the cleavage of the Ge-H bond of GeH₂(SiH₃)-H (a cluster model of SiGe) by OH⁻ with N(CH₃)₄⁺ in aqueous solution (1 M pre-complexed etchant, +3 explicit H2O, direct reaction, no adduct formed) was studied in LC-ωPBE-D3(BJ)/SMD//B3LYP-D4 (remark: this method missed its lab check; no saddle was found, so a constrained structure stands in for it), where its Gibbs energy at 25 °C of transition state 1 (Ge–O formation with Ge–H scission) with respect to the infinitely separated reactants equals 119.3 kJ/mol.
a near-interface oxygen vacancy in the a-Al₂O₃/ZnO(11-20) stack (depth 2.4 Å in ZnO from interface 2, 4 Zn nearest neighbours) was studied in HSE06 (remark: one site in one model; shallow levels aren't counted), where its stable charge state at the VBM of ZnO equals 2 e and its stable charge state at the CBM of ZnO equals 0.00 e.
gaseous Fe(hfac)2 (from the C2/c structure with 4 formula units per primitive unit cell, ordered representation of a disordered crystal) was studied in r2SCAN on an unrelaxed geometry taken from a crystal, where its ΔE(S = 2 → S = 1) equals 121 kJ/mol and its ΔE(S = 2 → S = 0) equals 255 kJ/mol.
Within PBEsol, S migration by the vacancy mechanism in MgO (space group Fm-3m) (path: the lowest for long-range travel, on O's site, paired with a vacancy of O, charge 0) (remark: not checked against measurements) is found to have an activation energy for migration of 4.39 eV.